Simulation summary

At the PBEsol ΔSCF on r2SCAN+rVV10 geometries level, a Br atom (bonded to Ga; accepting an H bond from O; one of 3 alike) of intact adsorbed GaBr3 on α-cristobalite SiO2(101) with 4.9 single silanols per nm² (coverage 0.61 per nm²) (remark: its lab check passed, but had no case like this) shows an EB(Br 3d5/2) (adsorbate-free surface E_vac = 0, calibrated to one experimental line) of 75.20 eV.
According to rev-vdW-DF2, an ordered monolayer of the carboxylic acid C13H10O2 (R-COOH → RCOO* + ½ H2, R = biphenyl-4-yl) on bare Rh(111) surface (coverage 4.6 molecules nm⁻², 2 per surface cell) (remark: this kind of calculation missed its lab check) has a coating thickness t (highest atom of the surface before coating to highest atom of the monolayer, H ignored) of 11.3 angstrom.
According to r2SCAN+rVV10 on rev-vdW-DF2 geometries, an ordered monolayer of the sulfonic acid C10H5F17O3S (R-SO3H → RSO3* + ½ H2, R = 1H,1H,2H,2H-perfluorodecyl) on bare Mo(110) surface (coverage 3.58 molecules nm⁻², 1 per surface cell) (remark: this kind of calculation missed its lab check; such changes were mostly too negative) has a work function difference (coated minus uncoated) of -0.15 eV.
According to TASK on r2SCAN geometries, Si3Ge (P-4m2) with Cd on 6.25% of the Ge sites (7.5×10²⁰ cm⁻³) (ordered alloy, periodic array of neutral dopants, at the undoped r2SCAN lattice, no spin-orbit coupling) (remark: not checked against measurements; its carriers are neither clearly free nor bound; the valence band edge is ill-defined) has a theoretical mean height above the valence band edge of the impurity band in the forbidden gap of 0.13 eV, a theoretical lower edge of the impurity band (IB) in the bandgap relative to EV of -0.15 eV, a theoretical highest energy of the in-gap dopant band relative to the VB edge of 0.36 eV, an electron occupancy of the impurity band in the bandgap of 25 %, a Cd site-projected character of the impurity band (IB) within the bandgap of 15 % and a fraction of the in-gap impurity band localized on the nearest neighbors of Cd of 24 %.